Calculations on a Sn–Cu defect pair (Sn_Si–Cu_i) in α-quartz silica in No. 154 (charge +2, spin 1/2, about C1 symmetry, nucleus: Cu with 4 O at 1.87 to 2.22 Å, part of the defect and with the most spin) with HSE (remark: transition-metal guests' couplings missed their lab check; much of the isotropic part may be the PAW potential's error; the orbital term is left out, and may be large) yield a ⁶³Cu HFC principal component of least magnitude of -40.3 MHz, a middle-magnitude principal ⁶³Cu HFCC of -447 MHz, a largest-magnitude principal ⁶³Cu HFCC of 597 MHz and a core-shell contribution to the ⁶³Cu isotropic HFCC of -236 MHz.